First-principles data

Compound & Functional & Remark & Result \\
\hline
zinc tin aluminum oxide glass (Sn/(Zn+Sn+Al) = 0.36, Al/(Zn+Sn+Al) = 0.26) & r2SCAN with HSE06's shift & a learned potential made the glass & n(633 nm) 1.954 \\
zirconium titanium aluminum oxide glass (Ti/(Zr+Ti+Al) = 0.38, Al/(Zr+Ti+Al) = 0.2) & r2SCAN with HSE06's shift & a learned potential made the glass & computed Tauc band gap 4.40 eV; n(633 nm) 2.188 \\
zinc tin gallium oxide glass (Sn/(Zn+Sn+Ga) = 0.39, Ga/(Zn+Sn+Ga) = 0.12) & r2SCAN & a learned potential made the glass & static k value 14.5 \\
indium zinc tin zirconium oxide glass (Zn/(In+Zn+Sn+Zr) = 0.26, Sn/(In+Zn+Sn+Zr) = 0.17, Zr/(In+Zn+Sn+Zr) = 0.1) & r2SCAN & a learned potential made the glass & static k value 17.6 \\
silicon sodium phosphorus aluminum oxide glass (Na/(Si+Na+P+Al) = 0.23, P/(Si+Na+P+Al) = 0.21, Al/(Si+Na+P+Al) = 0.06) & r2SCAN & a learned potential made the glass & static k value 4.99 \\
zirconium yttrium oxide glass (Zr0.77Y0.23O1.885) & r2SCAN with HSE06's shift & a learned potential made the glass & computed Tauc band gap 5.21 eV; n(633 nm) 2.118 \\
Se-Te-Ge glass (23 at.% Te and 19 at.% Ge, balance Se) & r2SCAN+rVV10 & a learned potential made the glass & ρ 4.576 g/cm3; Young's modulus 15.7 GPa; mean coordination 2.41; mean bond distance 2.459 angstrom; energy of formation from the elements -0.0774 eV per atom \\
silicon phosphorus lanthanum oxide glass (Si0.78P0.12La0.1O2.01) & r2SCAN & a learned potential made the glass & static k value 5.27 \\